With DFT-PBEsol, we obtain for Cd2Zn5S5Te2 in R3m a lowest zone-center optical phonon frequency (negative if imaginary) of 25.58 cm-1. With PBEsol+SOC, we obtain for TiRhSi in P63/mmc an average DOS within approximately ±0.2 eV of the Fermi level of 0.660 states/eV per atom. Calculations on CdIn2SiAs4 in #121 with DFT (r2SCAN) yield a hole eff. mass (directional harmonic avg.) of 0.122 mₑ. With SCAN, we obtain for ZrNi2P2 in #139 an average DOS within approximately ±0.2 eV of the Fermi level of 0.344 states/eV per atom. With B3LYP+SOC, we obtain for Ba3Al2MoO9 in P-3m1 (at 4 GPa) (remark: without LO-TO splitting) a highest Γ-point phonon frequency of 758 cm-1. With DFT (r2SCAN), we obtain for Cu2SnSiO6 in Pmm2 (+2.25% shear strain between [100] and [010]) (remark: not the ground state; doubtful: it relaxed to a cell whose proportions differ from the given one's by over 8%; without LO-TO splitting) a highest Γ-point phonon frequency of 960 cm-1. With DFT-PBEsol, we obtain for La2AsTe in #166 a direction-averaged resistivity scaling figure of merit (ρ0λ) of 22.07 10⁻¹⁶ Ω m², a (ρλ)_ab of 20.02 10⁻¹⁶ Ω m², a ρ0 × λ (∥ c) of 27.75 10⁻¹⁶ Ω m², a ν (Hill average) of 0.272, a polycrystalline longitudinal elastic wave velocity vl of 4.170 km s⁻¹ and a transverse sound velocity vt of the polycrystalline aggregate of 2.333 km s⁻¹. With PET-OMat-S (machine-learned potential), we obtain for Nb4Ir in I4/m a volume per atom of 17.5 Å^3/atom. Calculations on MoWO4 in #113 with DFT-PBEsol (remark: doubtful) yield a phonon-limited basal-plane resistivity at room temperature of 36.66 μΩ-cm, a phonon contribution to the c-axis resistivity at room temperature of 103.6 μΩ-cm, a λep of 0.234 and an electronic MFP λe (T = 300 K) of 8.562 nm. With TM, we obtain for CaLaAgSeTe2 in #63 a calculated smallest direct gap of 1.132 eV. Calculations on ScZrIr2 in Cmmm with DFT (r2SCAN) yield an average DOS within approximately ±0.2 eV of the Fermi level of 0.471 states/eV per atom, an average electron speed at the Fermi level of 5.662 10⁵ m/s, a free-carrier plasma energy averaged over all directions of 5.450 eV and a direction-averaged resistivity scaling figure of merit (ρ0λ) of 11.58 10⁻¹⁶ Ω m². Calculations on Sc2NiAg in #123 with DFT-PBEsol yield an average DOS within approximately ±0.2 eV of the Fermi level of 0.774 states/eV per atom, an average electron speed at the Fermi level of 4.401 10⁵ m/s, a G_Hill of 37.17 GPa, a Young's modulus (Voigt–Reuss–Hill average) of 99.42 GPa, a C11 of 155.1 GPa and a C12 of 67.52 GPa.